DFT results

* WSi2 [I4/mmm], dissolved Ir, rich limits set by the pure elements or spontaneous vacancies, ignoring other compounds: PBEsol on r²SCAN geometries (remark: the same calculation in r2SCAN missed its lab check; may not be converged with the cell's size; this route is in doubt) equilibrium activation energy for diffusion by the W vacancy mechanism, relative to its most stable site (W-rich limit) 9.48 eV, equilibrium activation energy Q for diffusion via Si vacancies in the W-rich limit, measured from its lowest-energy site 2.84 eV, equilibrium activation energy Q for diffusion via W vacancies in the Si-rich limit, measured from its lowest-energy site 8.14 eV, equilibrium activation energy for diffusion by the Si vacancy mechanism, relative to its most stable site (Si-rich limit) 5.52 eV
* a-InGaO (In:Ga = 1:5), Ga atom (bonded to 4 O; 3.52 Å from the defect) at an O vacancy holding one H (charge -1; as H on metal; the missing O was bonded to 3 Ga; nearest metals Ga at 1.8 Å, Ga at 1.8 Å, Ga at 2.0 Å, Ga at 3.3 Å and Ga at 3.6 Å): LAK on r²SCAN geometries (remark: such values missed their lab check; a learned potential made the glass; metals trap two of the electrons, and in HSE06 such forms are almost never as stable as charge +1) NQCC C_Q for Ga-71 -14.6 MHz
* clean Ni(111), ordered monolayer of the thiol C11H22S (R-SH → RS* + ½ H2, R = undec-10-enyl), 5.5 molecules per nm², 2 per cell: rev-vdW-DF2 (remark: not checked against measurements) grafting energy per molecule from the vapour onto the ungrafted surface (favourable when negative) -2.50 eV, monolayer formation energy per unit area from the uncoated surface and the gas (negative if favourable) -13.7 eV/nm², Φ_bare 5.37 eV
* reaction AlH(N(CH3)3)* → AlH* + N(CH3)3* on Al/Cu-terminated θ-CuAl2(101): rev-vdW-DF2 aluminum-nitrogen distance in the activated complex (bond being broken) 3.35 Å, magnitude of the TS imaginary frequency with the slab atoms held fixed 32 cm^-1, total net Bader charge of the adsorbed species in the TS geometry 0.34 e, ZPE(TS) − ZPE(reactant state) -0.08 eV
* H solute atom in the Σ9 (114)/[1-10] symmetric tilt GB of face-centred cubic Cu, one solute atom per 1.08 nm²: DFT (PBEsol) (remark: the same calculation in r2SCAN missed its lab check) energy change on moving the solute from an interstitial site in bulk Cu to the most stable segregation site -0.11 eV
* Zn2/Al(111), lowest form found, unreacted with the surface: r²SCAN+rVV10 (remark: this method missed its lab check) average adatom–adatom binding energy per atom of the cluster, isolated-adatom reference (positive = attractive) 0.17 eV, single-atom removal energy, referenced to an isolated adatom on the surface 0.34 eV, ΔE per atom relative to bulk metal 0.56 eV, cohesive energy per atom of the adsorbed cluster, including its bonding to the surface, vs. free atoms (positive = bound) 1.13 eV
* quartz (SiO2) [#154], S-Sn pair (S_O–Sn_Si), net spin 0 μB at charge 0 and 1 μB at charge -1: DFT (r2SCAN) (remark: such values missed their lab check) relaxation energy in charge state 0, from the equilibrium geometry of charge state -1 1.76 eV, relaxation energy in charge state -1, from the equilibrium geometry of charge state 0 1.62 eV
* reaction Ir(hfac)(CO)2* → Ir(CO)2* + hfac* on Ir(111) precovered with 5.6 CO per nm², 1.61 nm² cell, hfac: hexafluoroacetylacetonate: optB88-vdW//rev-vdW-DF2 (remark: the same calculation in rev-vdW-DF2 missed its lab check on clean surfaces' barriers; DFT didn't follow the whole path; the clean surface's value is doubtful) TS energy shift, covered minus clean surface, gas-referenced 1.04 eV
* bare Ru(0001), C atom (bonded to 3 H and C; one of 8 alike) of intact adsorbed Hf(OiPr)4, coverage 0.63 per nm²: r²SCAN ΔSCF on r²SCAN+rVV10 geometries (remark: its lab check passed, but had no case like this) BE(C 1s) relative to the Fermi edge with single-line experimental calibration 284.49 eV
* bixbyite In2O3 [#206], Mn at the In position, C2-symmetric In site, charge +2, 2 unpaired electrons: HSE06 (partly with r²SCAN force constants) + T-matrix (remark: not checked against measurements; the defect's scattering is probably a little low; a charged defect's resonance can depend on the cell's size; leaves out scattering by the defect's spin or reorientation) lowest phonon scattering resonance frequency (sharp or broad) from phase-shift analysis 3.1 THz
* an O vacancy near the interface of SiO2 on 4H-SiC(11-20), 5.0 Å into the amorphous SiO2 from interface 1, total charge 0, reaction: Si-Si + H2 → Si-H + H-Si: r²SCAN + harmonic transition-state theory (remark: one path at one site in one model; only H's modes are counted; no tunnelling; not checked against measurements) hydrogen/deuterium rate ratio of the forward reaction at 125 °C 1.7, hydrogen/deuterium rate ratio of the forward reaction at 400 °C 1.9, factor by which the reverse reaction is faster with hydrogen than with deuterium at 125 °C 2.8, factor by which the reverse reaction is faster with hydrogen than with deuterium at 400 °C 2.0
* amorphous Ta48C12N40, melt-quenched, atoms at rest: LDA + Kubo-Greenwood on PBEsol geometries (remark: the same calculation in r2SCAN missed its lab check on glasses; the true value may be far higher, owing to localization; some light atoms bonded to each other; a learned potential made the glass) ρ_0 285 μΩ·cm